Q: What does LDA give for Au2CuAl (I-4m2) (remark: doubtful)?
A: The mean Fermi velocity is 9.860 10⁵ m/s.

Q: What does PBEsol give for AgSn (P-3m1, #164) (remark: doubtful)?
A: The mean Fermi velocity is 9.521 10⁵ m/s.

Q: What does PBE give for PtCuAl2 (P3m1, #156) (remark: doubtful)?
A: The mean Fermi velocity is 6.895 10⁵ m/s.

Q: What does PBEsol give for CsCl-type PdMg (remark: doubtful)?
A: The mean Fermi velocity is 6.106 10⁵ m/s.

Task: estimate the PBEsol result for hcp Re (P63/mmc) (+1.2% biaxial strain in the (0001) plane) (remark: doubtful).
Answer: mean Fermi velocity 4.747 10⁵ m/s

Q: What does LDA give for RhAl3 (P-6m2) (remark: doubtful)?
A: The mean Fermi velocity is 5.576 10⁵ m/s.

Q: What does WC give for NbZrN2 (P-6m2, #187) (remark: doubtful)?
A: The mean Fermi velocity is 4.295 10⁵ m/s.

Q: What does r²SCAN give for hexagonal close-packed Zn (ε_biax = +2.4% in the (0001) plane, all other strains zero)?
A: The mean Fermi velocity is 13.39 10⁵ m/s, the Drude plasma energy (mean over directions) is 9.067 eV, the Drude plasma energy (in the basal plane) is 7.979 eV, the Drude plasma energy (along c) is 10.92 eV, the resistivity times mean free path, ρλ (mean over directions) is 9.184 10⁻¹⁶ Ω m² and the resistivity times mean free path, ρλ (in the basal plane) is 10.93 10⁻¹⁶ Ω m².
When unstrained Zn (P63/mmc) is measured, the plasma energy is 10.01 eV and the plasma energy is 10 eV.

Task: estimate the PBEsol result for niccolite (NiAs) (P = 10 GPa) (remark: doubtful).
Answer: mean Fermi velocity 5.814 10⁵ m/s

Q: What does r²SCAN+D3(BJ) give for LaPb3 (Pm-3m, #221) (P = 8 GPa) (remark: doubtful)?
A: The mean Fermi velocity is 6.028 10⁵ m/s.

Task: estimate the LDA result for Ta2WRu (P4/mmm, #123) (remark: doubtful).
Answer: mean Fermi velocity 3.607 10⁵ m/s

Task: estimate the PBE result for MgGeP2 (P3m1, #156).
Answer: mean Fermi velocity 2.507 10⁵ m/s

Q: What does r²SCAN give for L12 Ni3Ge (P = 8 GPa)?
A: The mean Fermi velocity is 1.737 10⁵ m/s, the Drude plasma energy (mean over directions) is 1.966 eV and the resistivity times mean free path, ρλ (mean over directions) is 23.13 10⁻¹⁶ Ω m².

Q: What does PBEsol give for B2 TiRu (Pm-3m, #221) (remark: doubtful)?
A: The mean Fermi velocity is 6.644 10⁵ m/s.

Q: What does PBE give for D022 VAl3 (-2.4% strain along [110], no Poisson relaxation)?
A: The mean Fermi velocity is 2.184 10⁵ m/s, the energy relative to the unstrained cell is 8.337 meV/atom and the uniaxial stress, positive in tension is -7.894 GPa.

Q: What does PBEsol give for TiTaSi2 (P4/mmm, #123) (remark: doubtful)?
A: The mean Fermi velocity is 4.525 10⁵ m/s.

Q: What does optB88-vdW give for CrB-type CaSi (remark: doubtful)?
A: The mean Fermi velocity is 3.516 10⁵ m/s.

Q: What does PBEsol give for Hf2CO (R3m, #160) (cell parameters taken from Hf2CN) (remark: doubtful)?
A: The mean Fermi velocity is 3.785 10⁵ m/s.

Q: What does PBE give for TiAl3 (P4/mmm, #123) (cell parameters taken from CoAl3) (remark: doubtful)?
A: The mean Fermi velocity is 3.710 10⁵ m/s.

Task: estimate the PBE result for SiPt (Pmma, #51) (remark: doubtful).
Answer: mean Fermi velocity 6.429 10⁵ m/s

Task: estimate the LDA result for TiNbMoAl (F-43m) (on the lattice of TiNbMoRu).
Answer: mean Fermi velocity 2.412 10⁵ m/s

Q: What does PBE give for L12 YIn3 (cell parameters taken from YSn3)?
A: The mean Fermi velocity is 6.824 10⁵ m/s.

Task: estimate the PBEsol result for TaMo (Pm-3m) (remark: doubtful).
Answer: mean Fermi velocity 8.113 10⁵ m/s

Q: What does WC give for AuCuAl2 (P3m1)?
A: The mean Fermi velocity is 8.599 10⁵ m/s.